{"formula": "HfZrS4", "sg": "C2/c, no. 15", "xc": "HSE06+D3", "median photon energy hν for optical transitions [eV]": 6.092}
{"formula": "IrRhP4", "sg": "Pc, no. 7", "xc": "evGW0@r2SCAN", "median photon energy hν for optical transitions [eV]": 4.618}
{"formula": "Cs2TeCl4I2", "sg": "I4/mmm, no. 139", "xc": "RS-DDH", "median photon energy hν for optical transitions [eV]": 7.311}
{"formula": "Ca2MgTe3", "sg": "Immm, no. 71", "xc": "DSH", "median photon energy hν for optical transitions [eV]": 5.561}
{"formula": "CuGa2AsS2", "sg": "I-4m2, no. 119", "xc": "GGA-PBEsol", "median photon energy hν for optical transitions [eV]": 3.829}
{"formula": "MgO", "sg": "Fm-3m", "xc": "LAK", "median photon energy hν for optical transitions [eV]": 12.81}
{"formula": "Sr2SnS3", "sg": "C2/c, no. 15", "xc": "LAK", "median photon energy hν for optical transitions [eV]": 5.069}
{"formula": "SnPtTeS3", "sg": "P1, no. 1", "xc": "HSE", "median photon energy hν for optical transitions [eV]": 3.267}
{"formula": "InTaO4", "sg": "I41md, no. 109", "case": "neutral O vacancy (VO) (next to 2 In and 1 Ta), 24-atom simulation cell", "xc": "MVS", "median photon energy hν for optical transitions [eV]": 7.139}
{"formula": "SnSeTe", "sg": "C2, no. 5", "xc": "HSE", "median photon energy hν for optical transitions [eV]": 2.321}
{"formula": "FeRuAl6", "sg": "Pmn21, no. 31", "xc": "B1WC", "median photon energy hν for optical transitions [eV]": 3.714}
{"formula": "Ca4H7F", "sg": "P-43m", "xc": "HSE06+BSE", "median photon energy hν for optical transitions [eV]": 4.807}
{"formula": "CaAg2SiS4", "sg": "I222, no. 23", "xc": "r2SCAN0", "median photon energy hν for optical transitions [eV]": 7.870}
{"formula": "α-cristobalite SiO2", "xc": "GGA-PBEsol", "median photon energy hν for optical transitions [eV]": 12.86}
{"formula": "LiCu3ZrTe4", "sg": "P-43m, no. 215", "xc": "r²SCAN", "median photon energy hν for optical transitions [eV]": 4.177}
{"formula": "corundum-type In2O3", "sg": "R-3c, no. 167", "xc": "HSE", "median photon energy hν for optical transitions [eV]": 9.463}